DFT results

Compound, Symmetry, Case, Theory, Remark, Result
aqueous cleavage of the Si-Si bond of SiH2-SiH2 in the ring SiH2(SiH2)4 (a cluster model of amorphous silicon) by F⁻, -, "3 additional explicit H₂O, etchant at 1 mol L⁻¹, associative reaction path", r2SCAN-D4/SMD//B3LYP-D4, this method missed its lab check, ΔG‡ at 25 °C (maximum rise in G from the reactants or any prior minimum) 77.4 kJ mol⁻¹; log10(k_Eyring/s⁻¹) per bond at 25 °C with 1 mol/L etchant -0.8
Σ5 (001) twist grain boundary in CsCl-type RuAl, -, -, DFT-PBEsol, not checked against measurements; a lower structure may exist, "grain-boundary energy, γ_GB 1.704 J/m2"
"bare NiSi(010), in the setting Pnma, whose b is the shortest axis", -, "O atom (bonded to H and C, and to Si of the surface; donating an H bond to O) of intact adsorbed acetylacetone (enol), coverage 0.89 per nm²", r2SCAN ΔSCF on r2SCAN+rVV10 geometries, "its lab check passed, but had no case like this; the thin slab distorts; the surface is metastable, as it has a lower form", "binding energy of the O 1s photoemission line (zero at the Fermi level, calibrated using one measured line) 533.37 eV"
CH3-terminated amorphous SiO2 (4.1 Si-CH3 nm⁻²), -, "surface C atom (bonded to 3 H, and to C of the adsorbate; 2.2 Å above the adsorbate-free surface's top heavy atom) beside reacted hexafluorobutadiene (split into C5H3F5 (with CH3 from the slab, with no bond to the surface) and F (on Si)), at a coverage of 0.69/nm²", r2SCAN ΔSCF on r2SCAN+rVV10 geometries, "its lab check passed, but had no case like this; one small patch, and a learned potential made the glass; other products may be lower", "C 1s core-level binding energy (CLBE, from the surface's pre-adsorption vacuum level, aligned to one measured peak) 290.82 eV"
single Ru adatom on a coherently strained W bilayer on a substrate of Ta(110), -, -, RPBE, not checked against measurements; the added element's arrangement is assumed, lowest-barrier direction's hop activation energy 0.788 eV
gas-phase reaction SnH3Me → SnH2 + CH4, -, -, CCSD(T)//PBE0-D3(BJ), not checked against measurements, ΔH_rxn at 298 K 51.1 kJ mol⁻¹
Rh, "Fm-3m, No. 225", "Cl interstitial at the 60° 1/2⟨110⟩ dislocation, slip vector 1/2⟨110⟩ on (111), line sense along ⟨110⟩, one defect per 8.0 Å of dislocation length", RPBE on PBEsol geometries, the same calculation in r2SCAN missed its lab check in other metals, "segregation energy to the dislocation, sign chosen so that positive means attraction 2.64 eV"
Bi adatom on free-standing 1L 1H-MoSe2 with one V_Mo point defect, -, -, r2SCAN+rVV10, not checked against measurements; a trap on the path costs more to leave; assumes that the spin changes freely; leaving the opening costs more, activation energy for penetration of the sheet from the site where it lands 1.29 eV
"Zn+V co-substituted AlN in the zinc blende structure (cation site fractions: Zn 16.7%, V 8.33%)", -, "zero external stress, random alloy modelled by one Al36Zn8V4N48 SQS", r2SCAN+rVV10, not checked against measurements, a lattice parameter 4.409 Å
ion-pair production in the gas phase (e + AsF2Br → AsFBr⁺ + F⁻ + e), -, -, r2SCAN-D4//ωB97X-D3(BJ), not checked against measurements, thermodynamic threshold energy at 0 K 10.10 eV
B2H6 on the bare ruthenium (0001) surface, -, "coverage 0.99 per nm², reacted: split into B2H5 (on Ru) and H (on Ru), 2 B-H bonds opened", rev-vdW-DF2, the same calculation in r2SCAN+rVV10 missed its lab check, reactive adsorption energy E_ads vs. gas-phase adsorbate (more negative = stronger binding) -3.25 eV
a-WO3 with 4.1 OH/nm² (W native oxide model), -, "butanal adsorbed, 1.46 nm² periodic slab model", r2SCAN+rVV10, one patch of a glass that a learned potential made, "adsorption-induced dipole moment per cell, positive if its positive end points away from the surface 0.48 e Å; ZPVE contribution to the adsorption energy 0.06 eV; ΔS_ads (harmonic, 250 °C, 1 bar) -174 J/(mol K)"